Simulation summary

When LiBGeS4 in I-4, No. 82 (I-4 order with 100% unlike pairs) is calculated with r2SCAN, the calculated VBM–CBM gap is 2.98 eV.

When Pb2GeF8 in C2/m is calculated with HSE06, the calculated VBM–CBM gap is 5.94 eV.

When ordered Sn0.5Si0.5C3 in Amm2, No. 38 (-2% uniaxial strain along [010]) is calculated with sX-LDA, the calculated VBM–CBM gap is 0.00 eV.

We ran PBEsol on MoAsP in Pca21 and found that its calculated VBM–CBM gap is 0.00 eV.

We ran MS2 on sodium lanthanum titanate in P4/mmm, No. 123 and found that its calculated VBM–CBM gap is 2.36 eV.

When MnIrCoSn in F-43m, No. 216 (-1% uniaxial strain along [110]) is calculated with PBEsol+DMFT, the calculated VBM–CBM gap is 0.00 eV.

When La5AgS8 in I-4 (+0.8% biaxial strain in the (100) plane) is calculated with HSE06, the calculated VBM–CBM gap is 2.48 eV.

We ran LDA+SOC on Kr in Fm-3m (at 4 GPa) and found that its calculated VBM–CBM gap is 6.71 eV. When Kr (solid, Fm-3m) at ambient pressure is measured, the band gap is 11.7 eV.

When Ag7Cu in C2/m, No. 12 is calculated with PBEsol, the calculated VBM–CBM gap is 0.00 eV.

When Mn4SnSe8 in R-3m, No. 166 (spins ferromagnetic) is calculated with PBEsol, the calculated VBM–CBM gap is 0.00 eV.

When LaAlF6 in Fm-3m, No. 225 (+2% uniaxial strain along [110], other dimensions held) is calculated with LDA, the calculated VBM–CBM gap is 6.27 eV.

When CoAg6Al in P4/mmm, No. 123 (+1.5% biaxial strain in the (001) plane) is calculated with PBEsol+DMFT, the calculated VBM–CBM gap is 0.00 eV.

We ran MVS on Hf3Co6B3Si2Ge in Fmm2, No. 42 and found that its calculated VBM–CBM gap is 0.00 eV.

When C6H12N3OP in R3m (at 2 GPa) is calculated with PBEsol+D3(BJ), the calculated VBM–CBM gap is 3.85 eV.

When CsAuS2O8 in P-1, No. 2 is calculated with HSE06, the calculated VBM–CBM gap is 3.57 eV.

When gold(III) chloride in P21/c, No. 14 is calculated with LDA, the calculated VBM–CBM gap is 0.94 eV.

When Al5BN5P in Cm (on the lattice of Ga5BN5P) is calculated with HSE06, the calculated VBM–CBM gap is 1.46 eV.

We ran PBEsol on NbNi2 in I4/mmm, No. 139 and found that its calculated VBM–CBM gap is 0.00 eV.

We ran r²SCANh on In2Se5 in Cc, No. 9 and found that its calculated VBM–CBM gap is 1.97 eV.

We ran vdW-DF on NbVN2 in Fdd2, No. 43 and found that its calculated VBM–CBM gap is 0.00 eV.

We ran HSE06 on ZrCo2Sb in P63/mmc, No. 194 and found that its calculated VBM–CBM gap is 0.00 eV.

We ran HSE06 on Cs2AgSiBr5Cl in I4mm, No. 107 and found that its calculated VBM–CBM gap is 0.00 eV.

We ran SG4 on stannite Cu2HgGeS4 (remark: doubtful: the gap is so narrow that the bands may be crossed or inverted) and found that its calculated VBM–CBM gap is 0.08 eV. Measurements on Cu2HgGeS4 (high-temperature orthorhombic, Pmn21) find a band gap of 1.6 eV.

When Zr2IrNi3Si4 in P-4m2, No. 115 is calculated with r²SCAN+rVV10, the calculated VBM–CBM gap is 0.00 eV.